Q: What does HISS give for the (11-20) surface of In3GaPAs3 (space group P3m1) (4.2 Å film)?
A: The calculated band gap is 2.7 eV.

Q: What does r²SCAN give for N2 O1 Zr2(0 1 0) (space group C2/m) (t_film = 4.3 Å)?
A: The electron affinity is 2.2 eV.

Q: What does r²SCAN give for Mg_Hf in 1T-hafnium ditelluride (substitution level 1/9) (remark: doubtful: it includes the strain energy of another functional's geometry)?
A: The substitution energy is 1.7 eV.

Task: estimate the vdW-DF3-opt2 result for neutral V_Si (site 1 of 7) in ordered Ge0.125Si0.875 (space group C2/m) (supercell of 48 atoms, under germanium-rich conditions) (remark: doubtful: it includes the strain energy of another functional's geometry).
Answer: formation energy 3.2 eV